Simulation summary

Crystal & Space group & Case & Functional & Mean atomic volume [Å³ per atom] \\
\hline
CrWN$_{2}$ & Amm2 & - & r2SCAN & 10 \\
Pt3In0.5Zn0.5 & Pm-3m & random alloy & r2SCAN & 15 \\